Computed values

[GGA-PBE] orthorhombic Ge1 N2 Sn1 (Ima2), -3% (010) biaxial strain: computed energy band gap = 0.68 eV
[PBE+U] rhombohedral O6 Pb2 Ti1 Zr1 (R3m): computed energy band gap = 2.90 eV
[GGA-PBEsol] hexagonal Se3 Sn1 Sr1 (P6₃/mmc): computed energy band gap = 0.00 eV
[GGA-PBEsol] TiNb5W2C4 (Pm), +1.6% uniaxial strain along [001], other dimensions held: average distance from each atom to its closest neighbor = 2.141 Å, d_min(Nb–first shell) = 2.157 Å, maximum first-shell Nb–neighbour separation r_max = 2.234 Å